{"formula": "Ca4Te3Se", "sg": "Pm-3m, No. 221", "xc": "r2SCAN", "electron band mass [m_e]": 0.35}
{"formula": "Ga2Al2Se3S3", "sg": "Cm, No. 8", "xc": "rev-vdW-DF2", "electron band mass [m_e]": 0.18}
{"formula": "Mg3ZnSi4O12", "sg": "C2", "xc": "PBE", "electron band mass [m_e]": 0.45}
{"formula": "WMo2S3Se3", "sg": "Cm", "case": "sheet, 1 layer", "xc": "PBE", "electron band mass [m_e]": 0.46}